Calculated properties

cubic GaP, Al_Ga, neutral defects at 1e20 cm⁻³; r2SCAN + T-matrix and Boltzmann transport (remark: this method missed its lab check); lattice thermal conductivity κ_L at 200 K 116 W/m·K; lattice thermal conductivity κ_L at 400 K 57.5 W/m·K; lattice thermal conductivity κ_L at 600 K 36.9 W/m·K
4H-SiC, Rh_Si, 4H phase, 1×10²⁰ cm⁻³ defects on Si h sites, charge state +1, without free-carrier scattering, orientationally averaged; r2SCAN + T-matrix and Boltzmann transport (remark: this method missed its lab check on dopants that give free carriers; the defect's scattering is probably a little low); lattice thermal conductivity κ_L at 200 K 269 W/m·K; lattice thermal conductivity κ_L at 400 K 130 W/m·K; lattice thermal conductivity κ_L at 600 K 90.0 W/m·K
C [Fd-3m], interstitial F, neutral, 1 unpaired electron, 1e20 defects/cm³; HSE06 (partly with r2SCAN force constants) + T-matrix and Boltzmann transport (remark: the same calculation in r2SCAN missed its lab check; leaves out scattering by the defect's spin or reorientation; from a small supercell, whose images affect the defect strongly; rough, as an atom is too loosely held to be harmonic); lattice thermal conductivity κ_L at 200 K 1210 W/m·K; lattice thermal conductivity κ_L at 400 K 752 W/m·K; lattice thermal conductivity κ_L at 600 K 591 W/m·K
ZnInGaO4 [R3m], Pt on Zn's site, ordered model, charge +2, 2 unpaired electrons, no free-carrier scattering, 1e20 defects/cm³, averaged over directions; r2SCAN + T-matrix and Boltzmann transport (remark: this method missed its lab check on dopants that give free carriers; the defect's scattering is probably a little low; leaves out scattering by the defect's spin or reorientation; the real, disordered material conducts heat much less well); lattice thermal conductivity κ_L at 200 K 21.0 W/m·K; lattice thermal conductivity κ_L at 400 K 11.4 W/m·K; lattice thermal conductivity κ_L at 600 K 8.00 W/m·K
α-Al2O3 [R-3c, rhombohedral], Pd_Al, direction-averaged, q = +1, n_def = 1e20 cm⁻³, carrier-phonon scattering not included; PBEsol (partly with r2SCAN force constants) + T-matrix and Boltzmann transport (remark: the same calculation in r2SCAN missed its lab check on dopants that give free carriers; the defect's scattering is probably a little low); lattice thermal conductivity κ_L at 200 K 48.0 W/m·K; lattice thermal conductivity κ_L at 400 K 21.3 W/m·K; lattice thermal conductivity κ_L at 600 K 14.3 W/m·K
diamond-cubic Ge, P_i, [defect] = 1×10²⁰ cm⁻³, q = +1, ignoring scattering from mobile carriers; r2SCAN + T-matrix and Boltzmann transport (remark: this method missed its lab check on dopants that give free carriers); lattice thermal conductivity κ_L at 200 K 26.0 W/m·K; lattice thermal conductivity κ_L at 400 K 17.6 W/m·K; lattice thermal conductivity κ_L at 600 K 13.4 W/m·K
monoclinic HfO2 [P21/c, monoclinic], Na_Hf, direction-averaged, q = -3, n_def = 1e20 cm⁻³, carrier-phonon scattering not included; HSE06 (partly with r2SCAN force constants) + T-matrix and Boltzmann transport (remark: the same calculation in r2SCAN missed its lab check on dopants that give free carriers; the defect's scattering is probably a little low; the host's anharmonic force constants fit less well than usual); lattice thermal conductivity κ_L at 200 K 15.0 W/m·K; lattice thermal conductivity κ_L at 400 K 8.08 W/m·K; lattice thermal conductivity κ_L at 600 K 5.72 W/m·K
diamond cubic Si [Fd-3m], interstitial Cl, charge +1, no free-carrier scattering, 1e20 defects/cm³; HSE06 (partly with r2SCAN force constants) + T-matrix and Boltzmann transport (remark: the same calculation in r2SCAN missed its lab check on dopants that give free carriers; from a small supercell, whose images affect the defect strongly; rough, as an atom is too loosely held to be harmonic); lattice thermal conductivity κ_L at 200 K 155 W/m·K; lattice thermal conductivity κ_L at 400 K 78.0 W/m·K; lattice thermal conductivity κ_L at 600 K 53.4 W/m·K
wurtzite BeO [P63mc, hexagonal], P_Be, direction-averaged, q = +3, n_def = 1e20 cm⁻³, carrier-phonon scattering not included; r2SCAN + T-matrix and Boltzmann transport (remark: this method missed its lab check on dopants that give free carriers; the defect's scattering is probably a little low); lattice thermal conductivity κ_L at 200 K 223 W/m·K; lattice thermal conductivity κ_L at 400 K 114 W/m·K; lattice thermal conductivity κ_L at 600 K 83.0 W/m·K
zinc blende AlP, Be_Al, [defect] = 1×10²⁰ cm⁻³, q = -1, ignoring scattering from mobile carriers; HSE06 (partly with r2SCAN force constants) + T-matrix and Boltzmann transport (remark: the same calculation in r2SCAN missed its lab check on dopants that give free carriers; the defect's scattering is probably a little low); lattice thermal conductivity κ_L at 200 K 133 W/m·K; lattice thermal conductivity κ_L at 400 K 59.8 W/m·K; lattice thermal conductivity κ_L at 600 K 38.6 W/m·K
cassiterite (SnO2), Au_Sn, direction-averaged, q = +1, n_def = 1e20 cm⁻³, carrier-phonon scattering not included; HSE06 (partly with r2SCAN force constants) + T-matrix and Boltzmann transport (remark: the same calculation in r2SCAN missed its lab check on dopants that give free carriers; the defect's scattering is probably a little low); lattice thermal conductivity κ_L at 200 K 63.5 W/m·K; lattice thermal conductivity κ_L at 400 K 29.9 W/m·K; lattice thermal conductivity κ_L at 600 K 19.5 W/m·K
zinc-blende InP [F-43m]; HSE06 (partly with r2SCAN force constants) + Boltzmann transport (3- and 4-phonon and isotope scattering) (remark: only informally compared with measurements); lattice thermal conductivity κ_L at 200 K 126 W/m·K; lattice thermal conductivity κ_L at 300 K 71.7 W/m·K; lattice thermal conductivity κ_L at 400 K 47.3 W/m·K; lattice thermal conductivity κ_L at 600 K 26.9 W/m·K [lab value: thermal conductivity 70 W/(m K) (zincblende, 298 K)]
wurtzite AlN [P63mc], interstitial H, charge -1, no free-carrier scattering, 1e20 defects/cm³, averaged over directions; PBEsol (partly with r2SCAN force constants) + T-matrix and Boltzmann transport (remark: the same calculation in r2SCAN missed its lab check on dopants that give free carriers; the defect's scattering is probably a little low); lattice thermal conductivity κ_L at 200 K 414 W/m·K; lattice thermal conductivity κ_L at 400 K 168 W/m·K; lattice thermal conductivity κ_L at 600 K 106 W/m·K
w-InN, P_N, direction-averaged, at a neutral defect density of 1e20 cm^-3; HSE06 (partly with r2SCAN force constants) + T-matrix and Boltzmann transport (remark: the same calculation in r2SCAN missed its lab check); lattice thermal conductivity κ_L at 200 K 112 W/m·K; lattice thermal conductivity κ_L at 400 K 59.0 W/m·K; lattice thermal conductivity κ_L at 600 K 39.8 W/m·K
c-BP, Ni_i, neutral defects at 1e20 cm⁻³; PBEsol (partly with r2SCAN force constants) + T-matrix and Boltzmann transport (remark: the same calculation in r2SCAN missed its lab check); lattice thermal conductivity κ_L at 200 K 304 W/m·K; lattice thermal conductivity κ_L at 400 K 162 W/m·K; lattice thermal conductivity κ_L at 600 K 114 W/m·K
zinc blende GaAs, Cr_Ga, defect charge -1, spin moment 4 μ_B, concentration 1·10²⁰ cm⁻³, neglecting scattering by free electrons and holes; r2SCAN + T-matrix and Boltzmann transport (remark: this method missed its lab check on dopants that give free carriers; the defect's scattering is probably a little low; leaves out scattering by the defect's spin or reorientation; rough, as its electronic state depends on the k-points; sensitive to a small gap between the defect's levels); lattice thermal conductivity κ_L at 200 K 20.8 W/m·K; lattice thermal conductivity κ_L at 400 K 13.0 W/m·K; lattice thermal conductivity κ_L at 600 K 9.47 W/m·K
wurtzite GaN [P63mc, hexagonal], S_N, direction-averaged, q = +1, n_def = 1e20 cm⁻³, carrier-phonon scattering not included; r2SCAN + T-matrix and Boltzmann transport (remark: this method missed its lab check on dopants that give free carriers; the defect's scattering is probably a little low); lattice thermal conductivity κ_L at 200 K 252 W/m·K; lattice thermal conductivity κ_L at 400 K 121 W/m·K; lattice thermal conductivity κ_L at 600 K 82.3 W/m·K
rock salt MgO, N_i, [defect] = 1×10²⁰ cm⁻³, q = -1, ignoring scattering from mobile carriers; HSE06 (partly with r2SCAN force constants) + T-matrix and Boltzmann transport (remark: the same calculation in r2SCAN missed its lab check on dopants that give free carriers; the defect's scattering is probably a little low); lattice thermal conductivity κ_L at 200 K 57.1 W/m·K; lattice thermal conductivity κ_L at 400 K 30.9 W/m·K; lattice thermal conductivity κ_L at 600 K 20.7 W/m·K
AlSb [F-43m, cubic], P_Al, neutral defects at 1e20 cm⁻³; HSE06 (partly with r2SCAN force constants) + T-matrix and Boltzmann transport (remark: the same calculation in r2SCAN missed its lab check; from a small supercell, whose images affect the defect strongly); lattice thermal conductivity κ_L at 200 K 22.9 W/m·K; lattice thermal conductivity κ_L at 400 K 15.4 W/m·K; lattice thermal conductivity κ_L at 600 K 11.6 W/m·K
zinc blende BAs, Cu_i, [defect] = 1×10²⁰ cm⁻³, q = +1, ignoring scattering from mobile carriers; r2SCAN + T-matrix and Boltzmann transport (remark: this method missed its lab check on dopants that give free carriers); lattice thermal conductivity κ_L at 200 K 209 W/m·K; lattice thermal conductivity κ_L at 400 K 137 W/m·K; lattice thermal conductivity κ_L at 600 K 109 W/m·K
BN [F-43m], Na on B's site, charge -2, no free-carrier scattering, 1e20 defects/cm³; HSE06 (partly with r2SCAN force constants) + T-matrix and Boltzmann transport (remark: the same calculation in r2SCAN missed its lab check on dopants that give free carriers; the defect's scattering is probably a little low); lattice thermal conductivity κ_L at 200 K 639 W/m·K; lattice thermal conductivity κ_L at 400 K 310 W/m·K; lattice thermal conductivity κ_L at 600 K 259 W/m·K
zinc blende GaSb, Si_Sb, [defect] = 1×10²⁰ cm⁻³, q = -1, ignoring scattering from mobile carriers; PBEsol (partly with r2SCAN force constants) + T-matrix and Boltzmann transport (remark: the same calculation in r2SCAN missed its lab check on dopants that give free carriers; the defect's scattering is probably a little low; the host's gap nearly or wholly closes in this functional); lattice thermal conductivity κ_L at 200 K 32.4 W/m·K; lattice thermal conductivity κ_L at 400 K 16.5 W/m·K; lattice thermal conductivity κ_L at 600 K 10.4 W/m·K
zinc blende InAs [F-43m, cubic], vacancy on In's site, [defect] = 1×10²⁰ cm⁻³, q = -3, ignoring scattering from mobile carriers; HSE06 (partly with r2SCAN force constants) + T-matrix and Boltzmann transport (remark: the same calculation in r2SCAN missed its lab check on dopants that give free carriers; the defect's scattering is probably a little low; from a small supercell, whose images affect the defect strongly; a lower structure may have been missed; this charge state may not be the stable one); lattice thermal conductivity κ_L at 200 K 12.4 W/m·K; lattice thermal conductivity κ_L at 400 K 7.70 W/m·K; lattice thermal conductivity κ_L at 600 K 5.70 W/m·K
beta-Si3N4, La_Si, 1E20 defects/cm3 of charge -1, La shifted off its lattice site (interstitial-like, adjacent vacancy), no phonon scattering by carriers, direction-averaged; HSE06 (partly with r2SCAN force constants) + T-matrix and Boltzmann transport (remark: the same calculation in r2SCAN missed its lab check on dopants that give free carriers; the defect's scattering is probably a little low; this method makes the pure crystal's conductivity far too high); lattice thermal conductivity κ_L at 200 K 69.4 W/m·K; lattice thermal conductivity κ_L at 400 K 46.8 W/m·K; lattice thermal conductivity κ_L at 600 K 36.8 W/m·K